| Compound | Symmetry | Functional | Remark | Conduction-band effective mass [mₑ] |
|---|---|---|---|---|
| CrLuO₆Po | No. 163 | r2SCAN | - | 3.50 |
| LaMoO₄F (lanthanum fluoride molybdate) | No. 12 | r2SCAN | - | 1.70 |
| W2O2(PO4)(P2O7) | P-1 | r²SCAN+U | - | 6.20 |
| Mg₃(AsO₄)₂ (magnesium arsenate) | No. 64 | r2SCAN | - | 0.42 |
| CCaCu₂O₉Ra₄ | No. 38 | r2SCAN | Its Cu is formally divalent, but has no moment here. Opposed spins weren't tried, and may lie lower and have a far wider gap, so this state and its values may be false | 1.10 |
| Br₆HoK₃ | No. 14 | r²SCAN+rVV10 | - | 7.60 |
| N₂WZn | No. 194 | r2SCAN | - | 0.48 |
| Ca₂MgSe₃ | No. 71 | r2SCAN | - | 0.43 |
| CoNa₂O₆Pd₂ | No. 12 | r²SCAN+U | - | 2.00 |
| C₈H₈BrNO | No. 2 | r²SCAN+rVV10 | - | 9.60 |
| SrZrF₆ (strontium hexafluorozirconate) | No. 67 | r2SCAN | - | 10.00 |
| F₅IK₂ | No. 2 | r2SCAN | - | 3.90 |
| C₁₀H₁₁ClN₃O₄P | No. 2 | r²SCAN+rVV10 | - | 5.70 |
| C₂H₁₃B₁₁KNO | No. 12 | r²SCAN+rVV10 | - | 5.40 |
| MnNbO₆V | No. 8 | r²SCAN+U | - | 3.90 |
| AgCl₅Se | No. 15 | r²SCAN+rVV10 | - | 3.90 |
| C20H38N2O8 | P-1 | r²SCAN+rVV10 | - | 8.70 |
| AgMg2AlSe4 | I-42m | r²SCAN+rVV10 | - | 0.20 |
| F₆Hg₃O₂Si | No. 164 | r²SCAN+rVV10 | - | 0.64 |
| I₆KPu | No. 148 | r²SCAN+rVV10 | - | 5.70 |
| GdAgSeS | P21 | r2SCAN | - | 0.45 |
| LaSc₃Se₆ | No. 11 | r2SCAN | - | 0.85 |
| In4GaBr5 | I4/m | r²SCAN+rVV10 | - | 0.42 |
| AsCCrLi₂O₇ | No. 11 | r²SCAN+U | - | 1.20 |